Compound; Space group; Case; Method; Remark; Result
Ni2GeSi; #25; (001)-plane biaxial strain: -1%; PET-OMat-S (machine-learned potential); -; mean atomic volume 12.2 Å³ per atom
BaTi2O5; #5; -; DFT-r2SCAN; -; electron effective mass 1.07 mₑ
TaNbC2; #187; (0001)-plane biaxial strain: -1.5%; PET-MAD-S 1.6 (machine-learned potential); -; mean atomic volume 11.4 Å³ per atom
AuGaSeTe; R3m; -; AM05; -; ΔHf -0.11 eV/atom
PdNi2ZnSb4; #10; (100)-plane biaxial strain: -1.5%; DFT-PBE; -; "DOS within ~0.2 eV of EF 0.402 states/eV per atom; strain-induced change in total energy 4.725 meV/atom; mean biaxial stress (tension positive) -2.474 GPa"
α-CaF2; -; -1% uniaxial strain parallel to [001]; MACE-MPA-0 (machine-learned potential); -; wavenumber of the lowest-lying optical phonon at the Brillouin zone centre (negative if imaginary) 211.9 1/cm
InGaN2; #26; -; DFT (LDA); doubtful: it includes the strain energy of another functional's geometry; ΔHf -0.62 eV/atom
ZrTi2Si2Ge; #65; -; DFT-PBE; -; mean atomic volume 16.4 Å³ per atom
NiPO4; #152; -; B3LYP; -; magnetic moment 0.50 μ_B/atom
B1 InAs; -; -; PW91; -; "DOS within ~0.2 eV of EF 0.566 states/eV per atom; average vF 8.333 10⁵ m/s"
SrCaHf2O6; Fm-3m; -; MACE-MPA-0 (machine-learned potential); -; wavenumber of the lowest-lying optical phonon at the Brillouin zone centre (negative if imaginary) -205.6 1/cm
Ga2AlBAs4; #6; -; DFT-PBE; -; "theoretical density 4.709 g/cm^3; mean nearest-neighbour (NN) spacing 2.294 Å; lattice parameter a 6.427 Å; length of lattice vector b 3.872 Å; lattice parameter c 6.759 Å; β (conventional cell) 90.15 deg"
LaAgTi2O6; P4/mmm; +1.2% biaxial strain in the (001) plane; PBEsol+U; -; mean atomic volume 12.0 Å³ per atom
Cd4Zn4STe7; #8; (100)-plane biaxial strain: -1%; Stillinger-Weber (force field); -; mean atomic volume 29.5 Å³ per atom
YSc2In2N5; #166; -; PET-MAD-S 1.6 (machine-learned potential); -; ΔHf -1.25 eV/atom
Ba2SrTi3O9; #65; (001)-plane biaxial strain: +1%; DFT-r2SCAN; -; "longest Ba–X distance (X = first-shell neighbor) 2.881 Å; (001) out-of-plane strain -0.667 %"
PtZnSi; F-43m; -; optB88-vdW; -; "DOS within ~0.2 eV of EF 0.392 states/eV per atom; average vF 10.05 10⁵ m/s"
GaAlP2; #156; under 1.5 GPa; DFT-PBE; -; "lattice parameter a 3.860 Å; lattice parameter c 6.352 Å; theoretical density 3.215 g/cm^3; mean nearest-neighbour (NN) spacing 2.367 Å; minimum first-shell coordination distance d_min of Al 2.364 Å; longest Al–X distance (X = first-shell neighbor) 2.378 Å"
In3AlAs4; #38; -; PET-OMAD-S (machine-learned potential); -; energy per atom referenced to the Cm-ordered phase with 42% unlike pairs 4.451 meV/atom
NiZrO3; #148; -; SevenNet-0 (machine-learned potential); -; "G_VRH 56.48 GPa; modulus of elasticity (Hill average) 148.9 GPa; Poisson's ratio νH in the Hill approximation 0.318; polycrystalline P-wave velocity 6.156 km/s; S-wave velocity of the polycrystalline material 3.180 km/s; θD from elastic constants 466.0 K"
ZnSnO3; #161; (0001)-plane biaxial strain: +3%; DFT-PBE; doubtful; harmonic mean of the directional hole effective masses 2.824 mₑ
H12CuSiN2O6; P-1; -; PBEsol+D3; -; magnetic moment 0.05 μ_B/atom
MgPbS2; #115; -; WC; -; mean atomic volume 28.9 Å³ per atom
Ca2NdIn; #225; -; MACE-MPA-0 (machine-learned potential); -; wavenumber of the lowest-lying optical phonon at the Brillouin zone centre (negative if imaginary) 60.94 1/cm